First-principles data

amorphous InGaZnO4 (cooled at 270 K/ps), O atom (bonded to 2 In and 2 Zn at 1.97 to 2.19 Å), defect-free, quenched sample 5 by HSE06 on r2SCAN geometries (remark: such values missed their lab check; a learned potential made the glass) → C_Q(¹⁷O) -1.99 MHz
α-quartz SiO2 (P3221), Mg on Si's site next to interstitial K, charge -1 by r²SCAN → QTAIM charge of a single O atom 1.7 Å away from the defect centre -1.58 e, QTAIM charge of a single O atom 1.8 Å away from the defect centre -1.58 e, QTAIM charge of a single O atom 1.9 Å away from the defect centre -1.59 e, QTAIM charge of a single Si atom 2.9 Å away from the defect centre 3.21 e, QTAIM charge of a single Si atom 3.0 Å away from the defect centre 3.21 e, QTAIM charge of a single O atom 3.0 Å away from the defect centre -1.62 e